MACE-MPA-0 (machine-learned potential) gives Sc2InAlO6 in P-6m2, hexagonal a mean atomic volume of 12.1 Å³ per atom.
EAM (force field) predicts that AlWMo in Imm2, orthorhombic (at 4 GPa) has a mean atomic volume of 16.9 Å³ per atom.
TPSS predicts that cubic SnTiO3 in Pm-3m has a mean atomic volume of 12.1 Å³ per atom.
MACE-MPA-0 (machine-learned potential) gives Ta4VCr2N7 in C2/m, monoclinic a mean atomic volume of 9.9 Å³ per atom.
r2SCAN+D3(BJ)-ATM predicts that AgCd2CCl in Pmm2, orthorhombic (ordered variant in Pmm2) has a mean atomic volume of 18.2 Å³ per atom.
MACE-MPA-0 (machine-learned potential) gives MgZnGe2O6 in R3, rhombohedral a mean atomic volume of 9.9 Å³ per atom.
DFT (LDA) gives AlVRe2 in F-43m a mean atomic volume of 13.8 Å³ per atom.
DFT-PBEsol gives GdB3C3 in R3m, rhombohedral a mean atomic volume of 9.7 Å³ per atom.
PET-OMat-S (machine-learned potential) gives PbIn2ZrO6 in R32 (at 1.5 GPa) a mean atomic volume of 13.9 Å³ per atom.
DFT-PBEsol predicts that CaTaO3 in Pm-3m, cubic (under uniaxial strain of +0.75% in the [110] direction) has a mean atomic volume of 12.7 Å³ per atom.
GFN1-xTB (tight binding) predicts that zinc-blende GeC in F-43m (+1% biaxial strain in the (001) plane) has a mean atomic volume of 12.6 Å³ per atom.
PET-OMat-S (machine-learned potential) predicts that FeIr2Ni in P4/mmm, tetragonal (remark: not the ground state) has a mean atomic volume of 13.0 Å³ per atom.